First-principles data

amorphous InGaZnO4, O atom (bonded to 2 In and 2 Zn; 3.76 Å from the defect) at an O vacancy (charge 0; the missing O was bonded to 1 In, 1 Ga and 1 Zn; nearest metals Ga at 1.8 Å, In at 2.1 Å, Zn at 2.4 Å, Ga at 2.8 Å and Ga at 3.2 Å) by r2SCAN meta-GGA (remark: such values missed their lab check; a learned potential made the glass; it may ionize in a larger cell) => quadrupole coupling C_Q of ¹⁷O -1.80 MHz, field-gradient asymmetry η 0.88
amorphous SiO2 surface bearing 4.1 OH groups per nm², reaction O-H* + HfCp2Cl2 → O-Hf(C5H5)2Cl* + HCl (HfCp2Cl2 = dichlorobis(cyclopentadienyl)hafnium) at a full inhibitor layer of bis(dimethylamino)dimethylsilane (bound by SiMe2(NMe2)2 + H* → SiC4H12N* + C2H7N; 2.1 per nm²), 1.45 nm² surface unit cell, gas-phase pressure of 10 Pa by transition-state theory on r2SCAN+rVV10 (remark: not checked against measurements; an unconfirmed saddle; one patch of a glass that a learned potential made; the slab has a lower form; with estimated vibrations) => log10 of the net rate per site in s⁻¹, ignoring competing reactions (150 °C) -13.1, log10 of the net rate per site in s⁻¹, ignoring competing reactions (250 °C) -11.2, log10 of the net rate per site in s⁻¹, ignoring competing reactions (350 °C) -9.9